DFT results

Ba2GaSn2 (C2/m, #12) | hybrid DFT (HSE06) | calculated bandgap: 0.00 eV
KCoRhCl6 (C2) | r²SCAN+U+rVV10 | number of electrons in occupied 3p states per Cl atom: 5.5 | band center ε_3p − E_VBM of occupied Cl states: -2.67 eV
Sr2SnSe3F2 (Pnma) | hybrid DFT (HSE06) | calculated bandgap: 2.47 eV; vs measured: Sr2SnSe3F2 (orthorhombic): band gap 2.24 eV
KHfS3 (C2/c, #15) | r²SCAN+rVV10 | electron effective mass along [001]: 0.57 m0 | effective electron mass along a*: 2.8 m0 | electron mass parallel to the b-axis: 3.0 m0